DFT results

Formula	Space group	Method	Unscreened Drude ħω_p [eV]	Unscreened plasma energy (minimum over polarisation directions) [eV]	Lowest plasmon energy ħω_pl [eV]	Solar absorptance at zero transmittance [%]	Light transmittance τ_v of a 10 nm layer [%]	Width of the energy range where the principal components of Re ε differ in sign [eV]
Nb2VCo9	No. 123	r2SCAN	3.78	3.10	15.89	36	8	0.00
Mg2TiIr2	Cmmm	r2SCAN	4.36	3.20	11.17	43	17	0.00